First-principles data

Crystal; Symmetry; System; Theory; Remark; Result; experimental value
TlHgScCl6; P-31c, No. 163; -; r2SCAN+rVV10; -; "EFG Vzz (Hg) 1.91 ×10²¹ V/m²; η of the EFG at Hg 0.00; magnitude of CQ(Hg) 17.9 MHz; highest nuclear quadrupole resonance frequency of mercury 8.95 MHz"; -
FeAl2Si2; C2/m, No. 12; -; r²SCAN; -; ΔHf -0.13 eV/atom; -
Cs8I3Br4; C2/m; -; r2SCAN+rVV10 shifted to the HSE06 gap; -; "n (E ∥ a, λ = 589 nm) 1.47; b-axis refractive index at 589 nm 1.49; index of refraction at 589 nm for light polarized perpendicular to the ab-plane 1.54"; -
Zr2PtAl2; P4/mbm, No. 127; -; r²SCAN; -; "EFG Vzz (Pt) -6.22 ×10²¹ V/m²; η of the EFG at Pt 0.00"; -
Mg3MnTe4; P-4m2, No. 115; -; r2SCAN+rVV10; -; "rms atomic displacement of magnesium per Cartesian direction at 0 K 0.064 Å; rms atomic displacement of manganese per Cartesian direction at 0 K 0.054 Å; rms atomic displacement of tellurium per Cartesian direction at 0 K 0.045 Å"; -
AlVO4 (aluminium orthovanadate); P-1, No. 2; free holes; r2SCAN + SOC; The holes are so heavy that they may hop rather than move in bands, which the calculation assumes; "largest ratio of power factor to scattering time at 600 K 7.2 ×10¹⁰ W/(m K² s); largest ratio of power factor to scattering time at 900 K 7.7 ×10¹⁰ W/(m K² s)"; -
Y3IrIn3Ge2; P-62m; -; r²SCAN; -; "EFG Vzz (Ir) 5.87 ×10²¹ V/m²; η of the EFG at Ir 0.00; magnitude of CQ(Ir) 116 MHz; highest nuclear quadrupole resonance frequency of iridium 57.9 MHz"; -
BaCaAu2Sn2; P-3m1, No. 164; Mössbauer signal from 197Au nuclei; r²SCAN; -; "Mössbauer quadrupole splitting of gold 2.25 mm/s; EFG Vzz (Au) 21.2 ×10²¹ V/m²; η of the EFG at Au 0.00"; -
SrLa3Mn3CrO12; R3, No. 146; -; r2SCAN + SOC; -; "MAE/V 0.026 MJ/m³; magnetic anisotropy energy (MAE) 0.0094 meV per magnetic atom"; -
spinel zinc iron oxide; -; -; B3LYP; -; ΔHf -1.74 eV/atom; formation enthalpy -1171.9 kJ/mol (franklinite, 298 K)
CaAs2O6; P-31m, No. 162; C_{O} defect; r2SCAN with HSE06 band edges; further charges may be stable; (0/−1) defect level below the bottom of the conduction band 1.32 eV; -
LiEu2(CN2)Br3; Fd-3m, No. 227; -; r2SCAN+U; -; Weiss temperature θW 3.9 K; -
RbPbSmBr6; P-31c, No. 163; -; HSE06; 4f levels left out; "computed band gap including spin-orbit coupling 4.19 eV; computed spin-orbit-corrected direct band-gap energy 4.20 eV"; -
Fe3Co2; P4/mmm, No. 123; -; r2SCAN + SOC; -; "MAE/V 0.14 MJ/m³; magnetic anisotropy energy (MAE) 0.0097 meV per magnetic atom; μ₀H_a 0.14 T; hardness parameter κ 0.17; upper bound on (BH)_max 255 kJ/m³"; Fe0.6Co0.4 (alloy): magnetic anisotropy constant 0.0045 MJ/m³ (293 K, K1)
Pt4AuP; C2/c; -; r²SCAN; -; "EFG Vzz (Au) -5.97 ×10²¹ V/m²; η of the EFG at Au 0.92; magnitude of CQ(Au) 79.0 MHz; highest nuclear quadrupole resonance frequency of gold 44.7 MHz"; -
Y2Fe3Al14; P6_3/mmc, No. 194; -; r²SCAN; -; "average Bader charge of Fe -4.76 e; average Bader charge of Al 0.80 e"; -
ZrIrAl; Pnma, No. 62; Mössbauer signal from 193Ir nuclei; r²SCAN; -; "Mössbauer quadrupole splitting of iridium 4.72 mm/s; EFG Vzz (Ir) 27.9 ×10²¹ V/m²; η of the EFG at Ir 0.78"; -
Pt2CuZn5; I4/mmm, No. 139; -; r²SCAN; -; "EFG Vzz (Pt) -2.58 ×10²¹ V/m²; η of the EFG at Pt 0.00"; -
amorphous 43.1Al2O3·46.2SiO2·10.8La2O3; -; -; r2SCAN+U with HSE06's shift; a learned potential made the glass; "computed Tauc optical gap 6.271 eV; n at 633 nm 1.686"; -
Cs2RhCl6; Fm-3m, No. 225; -; r2SCAN+rVV10 shifted to the HSE06 gap; -; "long-wavelength refractive index 2.11; high-frequency dielectric constant 4.43; n(589 nm) 1.88; photon energy at which the direct absorption coefficient reaches 1 μm⁻¹ 1.59 eV; computed absorption edge offset above Eg 0.14 eV; photon energy at which the direct absorption coefficient reaches 10 μm⁻¹ 1.62 eV"; -
tetragonal barium yttrium tantalate; -; Y_{Ba} defect, in the growth that favours it most; r2SCAN with HSE06 band edges; further charges may be stable; "defect formation energy at the valence band maximum (q = +1) -2.37 eV; defect formation energy at the valence band maximum (q = 0) 2.28 eV; defect formation energy at the valence band maximum (q = -1) 7.85 eV"; -
Ba5Pt2O9; P321, No. 150; H_{i} defect; r2SCAN with HSE06 band edges; further charges may be stable; zero-phonon energy for hole capture at a centre of charge -1 2.01 eV; -
Ba5Bi3; P6_3/mcm, No. 193; -; r2SCAN+rVV10; -; average electron effective mass 0.60 m0; -
Ba2NdSbO6; R-3, No. 148; W_{Sb} defect; r2SCAN with HSE06 band edges; "further charges may be stable; 4f levels left out"; "(+1/0) defect level above the top of the valence band 4.21 eV; (+1/0) defect level below the bottom of the conduction band 1.51 eV"; -